{"formula": "AlPdRh2", "sg": "I4/mmm, tetragonal", "case": "same cell size and shape as Rh2PdSn", "xc": "OFR2", "electronic DOS in a window of about ±0.2 eV centered on the Fermi energy [states/eV per atom]": 1.412, "avg. Fermi velocity v_F [10⁵ m/s]": 2.021}
{"formula": "Zn3MgSe4", "sg": "Pm, monoclinic", "xc": "DSH", "computed E_gap [eV]": 3.29}
{"formula": "RuMn2Ti2", "sg": "R-3m, rhombohedral", "xc": "DFT (PBEsol)", "magnetization M [μ_B/atom]": 0.16}
{"formula": "Hg3SnMg2Se3Te3", "sg": "Cm, monoclinic", "xc": "WC", "computed min. direct gap [eV]": 0.596}